Simulation summary

MoN [P3m1], Pb substituting for Mo, 1 in 18 / DFT-LDA (remark: doubtful: it includes the strain energy of another functional's geometry) / substitution energy 5.05 eV
IrInO₄ [P2₁/c, monoclinic], Cl_O center (next to 2 In and 1 Ir), 1 in 16 / r2SCAN+rVV10 / substitution energy 1.88 eV